{"compound": "monoclinic Ga3 V2", "space_group": "C2/m, #12", "system": "with the lattice vectors of V2Al3", "method": "r2SCAN meta-GGA", "average nearest-neighbor distance [Å]": 2.604, "first-shell ⟨d⟩ at the Ga site [Å]": 2.820}
{"compound": "KAg3ZrSe4", "space_group": "P-43m", "system": "+1.6% uniaxial strain along [110], other dimensions held", "method": "HSE06 hybrid DFT", "average nearest-neighbor distance [Å]": 2.671, "minimum first-shell distance around Se [Å]": 2.530, "largest Se–ligand distance in the first coordination shell [Å]": 3.155}